First-principles data

With WC, we obtain for Au in P6/mmm an average DOS within approximately ±0.4 eV of the Fermi level of 0.276 states/eV per atom. Calculations on NiAu2Li2 in P4/mmm (1/1 superlattice) with LDA (remark: doubtful: the average over energy may be far from the value at the Fermi level itself, and can even change the other way) yield an average DOS within approximately ±0.4 eV of the Fermi level of 0.553 states/eV per atom. With BEEF-vdW, we obtain for CrMn in P4/nmm (4/4 superlattice) an average DOS within approximately ±0.4 eV of the Fermi level of 1.317 states/eV per atom. Calculations on Zn4Rh3Ru3Cr2 in Pmmm (2/2 superlattice) with PBEsol (remark: doubtful) yield an average DOS within approximately ±0.4 eV of the Fermi level of 0.898 states/eV per atom and a highest spin magnetic moment among all atomic sites of 1.938 μB. With LDA, we obtain for rock-salt ZnS in Fm-3m an average DOS within approximately ±0.4 eV of the Fermi level of 0.301 states/eV per atom. With r2SCAN, we obtain for RhCoLa2Sr2 in C2/m (2/2 superlattice) an average DOS within approximately ±0.4 eV of the Fermi level of 0.965 states/eV per atom. With HSE06+D3(BJ), we obtain for ordered Hf0.25Zr0.25Ti0.5Te2 in P2/m (2/2 superlattice) an average DOS within approximately ±0.4 eV of the Fermi level of 0.250 states/eV per atom. Calculations on AgAu2RhMg4 in R-3m with v2-sregTM yield an average DOS within approximately ±0.4 eV of the Fermi level of 0.341 states/eV per atom.